Simulation summary

Ag2PtMg6 (10-10) [#164], film thickness 8.1 Å; r2SCAN+SOC (remark: doubtful: the cells may differ in a second way, such as a distortion that only some of them made, so their differences needn't come from the stated change); work function 3.77 eV
Al2PdPtLa (100) [#129], film thickness 4.4 Å; HSE12s; work function 2.94 eV